Computed values

Formula & Space group & Case & Theory & Result \\
\hline
La$_6$C$_2$InSb & No. 225 & - & PBEsol & lowest zone-centre optic mode frequency (negative when imaginary) 34.64 cm⁻¹ \\
Fe$_6$GaGe$_2$ & No. 189 & - & MACE-MPA-0 (machine-learned potential) & lowest zone-centre optic mode frequency (negative when imaginary) 31.78 cm⁻¹ \\
Nb$_2$Se & No. 129 & - & rVV10 & lowest zone-centre optic mode frequency (negative when imaginary) 51.06 cm⁻¹ \\
C$_{52}$H$_{46}$O$_4$ & No. 2 & pressure: 1 GPa & PET-MAD-S 1.6+D3(BJ) (machine-learned potential) & lowest zone-centre optic mode frequency (negative when imaginary) 39.96 cm⁻¹ \\
In$_2$Si$_2$O$_7$ & No. 12 & +2% [001] uniaxial strain & PBEsol & lowest zone-centre optic mode frequency (negative when imaginary) 107.0 cm⁻¹; mean clamped-ion dielectric constant 3.472; long-wavelength index of refraction (isotropic average) 1.863 \\
Cs$_2$UO$_4$ & No. 139 & - & GAM & lowest zone-centre optic mode frequency (negative when imaginary) 64.92 cm⁻¹; mean clamped-ion dielectric constant 4.254; long-wavelength index of refraction (isotropic average) 2.062; optical birefringence (extraordinary minus ordinary) -0.345 \\
Ti$_3$WC$_2$N$_2$ & No. 166 & - & PET-OMAD-S (machine-learned potential) & lowest zone-centre optic mode frequency (negative when imaginary) 115.5 cm⁻¹ \\
Sc$_2$PBi & No. 194 & - & HSE06 & lowest zone-centre optic mode frequency (negative when imaginary) 60.42 cm⁻¹ \\
Fe$_3$CoMnNi & No. 99 & - & PET-OMat-S (machine-learned potential) & lowest zone-centre optic mode frequency (negative when imaginary) 134.8 cm⁻¹ \\
LaY$_2$Lu$_3$O$_9$ & No. 8 & - & MACE-MPA-0 (machine-learned potential) & lowest zone-centre optic mode frequency (negative when imaginary) 56.22 cm⁻¹ \\
Cu$_2$Pd$_5$ & No. 12 & - & EAM (force field) & lowest zone-centre optic mode frequency (negative when imaginary) 96.27 cm⁻¹ \\
CoPdSi$_2$ & No. 99 & - & LDA & lowest zone-centre optic mode frequency (negative when imaginary) 161.1 cm⁻¹ \\
GaAlPAs & No. 156 & +3% (0001) biaxial strain & PBEsol & lowest zone-centre optic mode frequency (negative when imaginary) 78.10 cm⁻¹ \\
Mn$_2$MoN & No. 160 & - & PET-OMat-S (machine-learned potential) & lowest zone-centre optic mode frequency (negative when imaginary) 91.06 cm⁻¹ \\
Sn$_2$InTe$_4$ & No. 10 & - & PBEsol & lowest zone-centre optic mode frequency (negative when imaginary) 26.72 cm⁻¹ \\
Ba$_3$SrTi$_4$O$_{10}$ & No. 139 & - & PBEsol & lowest zone-centre optic mode frequency (negative when imaginary) 79.44 cm⁻¹ \\
CsRbBrI & No. 123 & uniaxial ε_[100] = -3%, ε$_⊥$ = 0 & PBEsol & lowest zone-centre optic mode frequency (negative when imaginary) 22.60 cm⁻¹; mean clamped-ion dielectric constant 2.791; long-wavelength index of refraction (isotropic average) 1.671 \\
In$_2$B$_2$As$_3$Bi & No. 42 & - & PET-OMat-S (machine-learned potential) & lowest zone-centre optic mode frequency (negative when imaginary) 36.30 cm⁻¹ \\
AuBiS & No. 1 & - & PET-OMat-S (machine-learned potential) & lowest zone-centre optic mode frequency (negative when imaginary) 23.10 cm⁻¹ \\
UO3 & P212121 & +5.4% shear strain between [100] and [010] & r²SCAN & lowest zone-centre optic mode frequency (negative when imaginary) 63.79 cm⁻¹; mean clamped-ion dielectric constant 5.745; long-wavelength index of refraction (isotropic average) 2.397 \\
Cd5ZnS5Se & Cm & - & Stillinger-Weber (force field) & lowest zone-centre optic mode frequency (negative when imaginary) 82.86 cm⁻¹ \\
Pt$_5$PbGe & No. 123 & - & HSE06 & lowest zone-centre optic mode frequency (negative when imaginary) 60.62 cm⁻¹ \\
Ta$_2$Co$_3$Al & No. 65 & - & EAM (force field) & lowest zone-centre optic mode frequency (negative when imaginary) -68.48 cm⁻¹ \\
FeCo$_3$Au$_3$ & No. 160 & - & EAM (force field) & lowest zone-centre optic mode frequency (negative when imaginary) 34.70 cm⁻¹ \\